Computed values

1. amorphous MgAl2O4, Cr on Mg's site, mean over sites: HSE06 (remark: this method missed its lab check; a learned potential made the glass; only 1 of 6 sites gave a value) +2 → +3 charge transition level above the valence band top, atoms fixed in the relaxed structure of charge state +2 -1.48 eV, +2 → +3 charge transition level below the conduction band bottom, atoms fixed in the relaxed structure of charge state +2 6.48 eV
2. LaMgPt2Ga2 (P-3m1, #164): r2SCAN principal EFG component V_zz at the Pt site 19.8 ×10²¹ V/m², EFG asymmetry parameter η at the Pt site 0.00
3. Ta2PdSe2S4 (C2/m, #12): HSE06 + spin-orbit coupling undoped Seebeck coefficient along the best-conducting direction at 900 K -3 μV/K
4. Sr2IO5 (C2, #5): r²SCAN shifted to the HSE06 gap real part of the complex refractive index at 589 nm 1.24, α at 589 nm (direct transitions only) 17 per μm
5. MgNbAu2 (P4/mmm, #123): r2SCAN EFG asymmetry parameter η at the Au site 0.00, Au quadrupolar coupling constant C_Q (absolute value) 29.7 MHz, highest nuclear quadrupole resonance frequency of gold 14.9 MHz
6. PdAlO2 (R-3m): r2SCAN visible light transmission (VLT) through a 10 nm film 62 %
7. Ba2AuNpS5 (Cmc2_1, #36), gold-197 Mössbauer spectra: r²SCAN+rVV10 EFG asymmetry parameter η at the Au site 0.91
8. Sr6Au2P (Pnnm), 197Au Mössbauer spectrum: r2SCAN nuclear quadrupole splitting of Au 1.03 mm/s, principal EFG component V_zz at the Au site 9.56 ×10²¹ V/m², EFG asymmetry parameter η at the Au site 0.33
9. TiFe4Si3 (P4/mmm, #123): HSE06 + spin-orbit coupling a-axis electrical conductivity per relaxation time σ/τ of the undoped material at 600 K 0.00056 ×10¹⁸ per Ω m s, a-axis electrical conductivity per relaxation time σ/τ of the undoped material at 900 K 0.042 ×10¹⁸ per Ω m s, intrinsic c-axis conductivity normalised by the relaxation time τ at 600 K 0.00014 ×10¹⁸ per Ω m s, intrinsic c-axis conductivity normalised by the relaxation time τ at 900 K 0.0095 ×10¹⁸ per Ω m s
10. PtCu4Zn4 (I4/mmm): r2SCAN principal EFG component V_zz at the Pt site 9.86 ×10²¹ V/m², EFG asymmetry parameter η at the Pt site 0.00
11. Ba3PtAg (Cmmm): r2SCAN principal EFG component V_zz at the Pt site -9.13 ×10²¹ V/m², EFG asymmetry parameter η at the Pt site 0.98
12. SrCuAs (P63/mmc), electrons: r²SCAN + spin-orbit coupling (remark: The undoped crystal's own electrons and holes change the coefficient by 10 μV/K or more up to 10¹⁹ per cm³ at 300 K, up to 10²⁰ at 600 K and up to 10²⁰ at 900 K, and the second set's often at heavier doping and lower temperature too. Those values, of which some even have their sign reversed, hang on the gap, and on giving electrons and holes the same relaxation time. r2SCAN usually makes a gap too narrow. HSE06 gives these bands a gap of 0.49 eV) thermopower at 600 K for a doping level of 1e+19 cm⁻³ 19 μV/K